DFT results

With DFT-PBEsol, we obtain for the Ni-Ag compound Ni2Ag5 (space group #12) a lowest optical phonon at the zone centre (negative if imaginary) of 83.28 cm⁻¹.
With DFT-PBEsol, we obtain for NaAg2InCl6 (sodium silver indium chloride) (space group #146) a lowest optical phonon at the zone centre (negative if imaginary) of 39.41 cm⁻¹.
With SevenNet-l3i5+D3(BJ) (machine-learned potential), we obtain for As2Se3 (space group #164) (+2.4% biaxial strain in the (0001) plane) a lowest optical phonon at the zone centre (negative if imaginary) of -28.16 cm⁻¹.
With DFT-PBEsol, we obtain for ilmenite-type SnTiO3 (space group R-3) a lowest optical phonon at the zone centre (negative if imaginary) of 82.40 cm⁻¹, a lattice thermal conductivity across the c axis at 300 K of 10.48 W/(m K) and a lattice thermal conductivity along the c axis at 300 K of 1.336 W/(m K).
Calculations on InGa2BP4 (space group #6) with DFT-PBEsol yield a lowest optical phonon at the zone centre (negative if imaginary) of 54.52 cm⁻¹.
Calculations on the Co-Pd-Pt compound Co4PdPt3 (space group #139) with PET-OMat-S (machine-learned potential) yield a lowest optical phonon at the zone centre (negative if imaginary) of 11.32 cm⁻¹.
With hybrid DFT (HSE06), we obtain for LiZnGe (space group F-43m) a lowest optical phonon at the zone centre (negative if imaginary) of 100.6 cm⁻¹.
Calculations on BaPdSiGe2 (space group #107) (+1% biaxial strain in the (100) plane) with MACE-MPA-0 (machine-learned potential) yield a lowest optical phonon at the zone centre (negative if imaginary) of 90.19 cm⁻¹.
Calculations on MgAg2SiTe4 (space group I-42m) (-1% biaxial strain in the (100) plane) with SG4 yield a lowest optical phonon at the zone centre (negative if imaginary) of 20.91 cm⁻¹.
Calculations on Co2AlSi2 (cobalt aluminum silicide) (space group #164) (+3% biaxial strain in the (0001) plane) with PET-OMat-S (machine-learned potential) yield a lowest optical phonon at the zone centre (negative if imaginary) of 174.1 cm⁻¹.
With DFT (r2SCAN), we obtain for GaAl4N2P3 (space group #119) a lowest optical phonon at the zone centre (negative if imaginary) of 97.92 cm⁻¹.
Calculations on YNi2Al3 (space group P6/mmm) (on the lattice of YPd2Al3) with DFT (r2SCAN) yield a lowest optical phonon at the zone centre (negative if imaginary) of 109.3 cm⁻¹.
Calculations on TlScTe2 (thallium scandium telluride) (space group #160) with BLYP yield a lowest optical phonon at the zone centre (negative if imaginary) of 34.71 cm⁻¹.
With HSEsol, we obtain for the Ag-Ir-Cu compound AgIr2Cu (space group #123) a lowest optical phonon at the zone centre (negative if imaginary) of 65.77 cm⁻¹.
With PBEsol+D3(BJ), we obtain for IO2F (space group #9) (+2% biaxial strain in the (010) plane) (remark: doubtful: this method may have relaxed the cell to another structure than the given one) a lowest optical phonon at the zone centre (negative if imaginary) of 74.02 cm⁻¹.
With hybrid DFT (HSE06), we obtain for the Ta-Mo-Ir compound Ta2MoIr (space group #225) a lowest optical phonon at the zone centre (negative if imaginary) of 139.3 cm⁻¹.